Computed values

Q: What does PBEsol give for tantalum digermanide (TaGe2) in #139?
A: The mass density is 11.37 g/cm³, the mean nearest-neighbor separation is 2.750 Å, the length of lattice vector a is 3.360 Å, the c is 8.445 Å and the avg. NN distance at the Ta site (10 neighbors) is 2.768 Å.
In the lab, TaGe2 (CrSi2 type, P6222) shows a density of 11.392 g/cm³ (X-ray density).

Task: estimate the PBE result for ZrVN2 in Pmmn.
Answer: mass density 6.660 g/cm³, mean nearest-neighbor separation 2.140 Å, length of lattice vector a 3.099 Å, lattice constant b 4.445 Å, c 6.160 Å and avg. NN distance at the V site (6 neighbors) 2.159 Å

Task: estimate the PBE result for lutecium (Lu) in #194.
Answer: mass density 9.951 g/cm³, mean nearest-neighbor separation 3.404 Å, length of lattice vector a 3.511 Å, c 5.469 Å and avg. NN distance at the Lu site (12 neighbors) 3.458 Å
Measurements on it find a density of 9.85 g/cm³ (hcp, 293 K) and a = 3.503, c = 5.551 Å (α, hcp).

Q: What does r2SCAN give for ordered Mg0.375Zn0.25Cd0.375Se in #6?
A: The mass density is 4.635 g/cm³, the mean nearest-neighbor separation is 2.529 Å, the length of lattice vector a is 7.300 Å, the lattice constant b is 4.199 Å, the c is 13.71 Å and the lattice parameter β (conventional cell) is 90.04 °.